Simulation summary

AlICl6 (P21); r²SCAN+rVV10; magnitude of the I quadrupole coupling constant: 2944 MHz; highest NQR transition frequency for I: 881 MHz
monoclinic As1 K2 Li1 O4 (C2/m, #12); r²SCAN; formation energy: -1.96 eV per atom
Cu3SbS3 (P21/c); r²SCAN shifted to the HSE06 gap; index of refraction at 5° to the a-axis for a wavelength of 589 nm: 3.21; index of refraction at 589 nm almost perpendicular to the ab-plane: 3.37; nb(589 nm): 3.50
monoclinic strontium calcium sulfide Sr5CaS6 (C2/m, #12); r²SCAN+rVV10; CBM effective mass: 0.42 m_e
Rh2Zn3Sn2 (P63/mmc); r²SCAN; imaginary part of the interband dielectric function at 0.5 eV: 80; imaginary part of the interband dielectric function at 0.75 eV: 44; imaginary part of the interband dielectric function at 1 eV: 29; imaginary part of the interband dielectric function at 1.25 eV: 14; imaginary part of the interband dielectric function at 1.5 eV: 8.1; imaginary part of the interband dielectric function at 2 eV: 11
CaPtAuGe2 (P4/nmm); r²SCAN; zz component of the Ca electric-field-gradient tensor in its principal axis system: 0.71 ×10²¹ V/m²; quadrupole asymmetry parameter for calcium: 0.00; magnitude of the Ca quadrupole coupling constant: 0.702 MHz; highest NQR transition frequency for Ca: 0.150 MHz
monoclinic As2 La6 P1 Sb3 (C2/m, #12); r²SCAN+rVV10; optical reflectivity R at 450 nm: 37 %; optical reflectivity R at 550 nm: 31 %; optical reflectivity R at 633 nm: 33 %; optical reflectivity R at 650 nm: 34 %
SrAsS3 (P1); r²SCAN+rVV10; mean Bader effective charge QB of Sr: 1.57 e; mean Bader effective charge QB of As: 0.98 e; mean Bader effective charge QB of S: -0.85 e
ScRu2Ga (Fm-3m); r²SCAN; formation energy: -0.46 eV per atom
rhombohedral MgZr2 intermetallic (R-3m, #166); r²SCAN; number of 4d electrons per zirconium atom in filled states: 3.2; occupied Zr 4d band centre relative to EF: -1.50 eV
triclinic C13H13CuKN2O3S (P-1, #2); r²SCAN+rVV10; n-type DOS effective mass: 9.9 m_e; effective conduction band density of states (300 K): 7.8e+20 cm⁻³; energy separation to the next conduction band of the same spin: 0.00 eV; absolute energy difference between the majority- and minority-spin conduction band edges: 0.91 eV; effective mass (holes): 15 m_e; hole DOS mass mdh: 12 m_e
rhombohedral La2Au6Al3 intermetallic (R-3c, #167); r²SCAN; optical reflectivity R at 450 nm: 48 %; optical reflectivity R at 550 nm: 53 %; optical reflectivity R at 633 nm: 55 %; optical reflectivity R at 650 nm: 55 %